{"formula": "tetragonal MgCdF₄", "sg": "P4/mmm", "case": "neutral magnesium antisite on the cadmium site, 24-atom cell, μi = μi(pure element)", "xc": "PBE", "formation energy [eV]": -3.50}
{"formula": "rhombohedral Rb₂SBr₃I₃", "sg": "R3m", "xc": "r2SCAN", "remark": "doubtful", "electron effective mass [m_e]": 0.28}
{"formula": "Ru3RhCo2Al6", "sg": "P2/m", "case": "(100) surface, 6.2 Å film", "xc": "PBEsol", "density of states within about 0.2 eV of the Fermi level [states/eV per atom]": 0.915}
{"formula": "low-cristobalite GaPO₄", "xc": "TPSS", "remark": "doubtful: it includes the strain energy of another functional's geometry", "formation energy [eV/atom]": -2.15, "experiment": "GaPO4 (trigonal, P3121): formation enthalpy = -1413 kJ/mol"}
{"formula": "cation-ordered wurtzite Zn₃WN₄", "xc": "SevenNet-l3i5 (machine-learned potential)", "formation energy [eV/atom]": -0.29}
{"formula": "rhombohedral RbKBrI", "sg": "R3m", "xc": "PBE0", "calculated widest gap near the Fermi level [eV]": 5.782, "calculated gap between filled and empty levels [eV]": 5.782}
{"formula": "(111) fluorite-type SrF₂ surface", "case": "t_film = 10.0 Å", "xc": "PBEsol", "calculated band gap [eV]": 6.47}
{"formula": "trigonal Sc₃CuRu₂", "sg": "P3̄m1", "xc": "PET-MAD-S 1.6 (machine-learned potential)", "volume [Å³/atom]": 16.4}
{"formula": "orthorhombic ZrTiO₄", "sg": "Pmn2₁", "xc": "PBEsol", "volume [Å³/atom]": 18.7}
{"formula": "monoclinic CoNiSi₂", "sg": "P2₁", "xc": "r2SCAN", "volume [Å³/atom]": 10.8}
{"formula": "monoclinic SnSi₂Ge₂", "sg": "Cm", "xc": "MACE-MPA-0 (machine-learned potential)", "longitudinal speed of sound in a polycrystal [km/s]": 4.918, "transverse speed of sound in a polycrystal [km/s]": 2.608, "elastic Debye temperature [K]": 300.6}
{"formula": "ReCoB", "case": "(100)-oriented film, with a thickness of about 8 Å", "xc": "PBEsol", "lattice constant a [Å]": 3.275, "lattice constant b [Å]": 6.424, "mean distance to the nearest neighbour [Å]": 2.122, "height between the outermost atoms [Å]": 7.665}
{"formula": "monoclinic Hf₂Zr₃N₅", "sg": "C2/m", "case": "neutral hydrogen at an interstitial site, 30-atom cell, μi = μi(pure element)", "xc": "PBEsol", "formation energy [eV]": 1.28}
{"formula": "tetragonal YSc₂InN₄", "sg": "I4̄m2", "case": "zinc substituting for indium, 1/4 substitution", "xc": "PBE", "substitution energy [eV]": 0.91}
{"formula": "MoO₃", "case": "phosphorus substituting for oxygen (site 1 of 3) in a sheet, with 16.7% phosphorus", "xc": "PBEsol", "lattice constant a [Å]": 3.483, "lattice constant b [Å]": 3.793, "height between the outermost atoms [Å]": 7.360, "mean distance from the doped site to its nearest neighbour [Å]": 2.289, "change in area per atom [%]": -7.005}
{"formula": "AlScO3", "sg": "P3m1", "case": "sheet, 3 layers", "xc": "PBE+D3(BJ)", "mean distance to the nearest neighbour [Å]": 1.861, "height between the outermost atoms [Å]": 18.10, "mean spacing of the layers [Å]": 6.851}
{"formula": "rhombohedral In₇As₂Sb₅", "sg": "R3m", "xc": "PET-OMat-S (machine-learned potential)", "bulk modulus [GPa]": 39}
{"formula": "(112̄0) rhombohedral KScO₂ surface", "sg": "R3̄m", "case": "t_film = 8.0 Å", "xc": "HSE06", "calculated band gap [eV]": 3.52}
{"formula": "(100) orthorhombic GeHfO₄ surface", "sg": "Cmmm", "case": "t_film = 6.6 Å", "xc": "PBE", "electron affinity [eV]": 6.32}
{"formula": "(110) CsCl-type YRh surface", "case": "t_film = 12.0 Å", "xc": "PBEsol", "work function [eV]": 3.64}
{"formula": "triclinic SiO₂", "sg": "P1", "xc": "MACE-MPA-0 (machine-learned potential)", "formation energy [eV/atom]": -2.94, "experiment": "SiO2 (phase not stated): formation enthalpy = -3.147 eV/atom (298.15 K, solid)"}
{"formula": "(001) orthorhombic FeSb₂ surface", "sg": "Pnnm", "case": "t_film = 6.2 Å", "xc": "PBEsol", "remark": "doubtful", "density of states within about 0.2 eV of the Fermi level [states/eV per atom]": 0.925}
{"formula": "(112̄0) trigonal Cd₂SSe surface", "sg": "P3m1", "case": "t_film = 8.4 Å", "xc": "r2SCAN", "mean distance to the nearest neighbour [Å]": 2.527, "distance between the film's outermost nuclei [Å]": 6.990, "shortest distance between two atoms [Å]": 2.465}
{"formula": "(100) orthorhombic Ni₂AlAs surface", "sg": "Pmn2₁", "case": "t_film = 5.3 Å", "xc": "PET-OMat-S (machine-learned potential)", "surface energy [J/m2]": 1.38}
{"formula": "FeCoPdNi", "sg": "Pmmm", "xc": "LDA", "density of states within about 0.4 eV of the Fermi level [states/eV per atom]": 0.928, "spin polarisation near the Fermi level [%]": -44.67, "largest spin moment on one atom [μB]": 2.783}
{"formula": "Mg2SiGeO6", "sg": "Cm", "xc": "rigid-ion Morse (force field)", "shear modulus (Hill average) [GPa]": 71.17, "Young's modulus (Hill average) [GPa]": 181.2, "highest zone-centre vibration of the computed cell [cm⁻¹]": 917.2, "energy of mixing from MgSiO3 and MgGeO3 in the C2/m structure [meV/atom]": 11.23, "Poisson's ratio (Hill average)": 0.273, "longitudinal speed of sound in a polycrystal [km/s]": 7.726}
{"formula": "(112̄0) hexagonal Ni₄InSb surface", "sg": "P6̄m2", "case": "t_film = 8.4 Å", "xc": "LDA", "mean distance to the nearest neighbour [Å]": 2.467, "distance between the film's outermost nuclei [Å]": 6.963, "shortest distance between two atoms [Å]": 2.392}
{"formula": "(112̄0) hexagonal BaLu₂Zr surface", "sg": "P6̄m2", "case": "t_film = 3.5 Å", "xc": "PBEsol", "surface energy [J/m2]": 0.98}
{"formula": "PtPd", "case": "(101)-oriented film, parent-cubic {111} orientation, thickness of about 14 Å, with replacement of the outermost platinum by ruthenium", "xc": "PBEsol", "magnetic moment [μB/atom]": 0.05}
{"formula": "tetragonal TiNiCuZn", "sg": "P4mm", "xc": "PBEsol", "density of states within about 0.4 eV of the Fermi level [states/eV per atom]": 0.753}
{"formula": "(112̄0) trigonal AuInTe₂ surface", "sg": "P3m1", "case": "t_film = 9.1 Å", "xc": "PBEsol", "mean distance to the nearest neighbour [Å]": 2.727, "distance between the film's outermost nuclei [Å]": 7.944, "shortest distance between two atoms [Å]": 2.642}
{"formula": "HfTiGe2", "sg": "Amm2", "case": "(010) surface, 3.8 Å film", "xc": "PBE", "mean distance to the nearest neighbour [Å]": 2.666, "distance between the film's outermost nuclei [Å]": 2.349, "shortest distance between two atoms [Å]": 2.636}